Task: estimate the r2SCAN+rVV10//rev-vdW-DF2 result for CHCCHCHCCH adsorbed on the Ru (101̄1) facet (remark: the same calculation in rev-vdW-DF2 missed its lab check).
Answer: adsorption energy (negative if bound) -7.49 eV and formation energy (against CH4(g) and H2(g)) 5.11 eV

Task: estimate the B2GP-PLYP-D3(BJ)//ωB97X-D3(BJ) result for the gas-phase dissociative ionization e⁻ + FeMe2 → FeMe⁺ + CH3 + 2 e⁻ (remark: not checked against measurements).
Answer: thermochemical threshold energy at 0 K 9.62 eV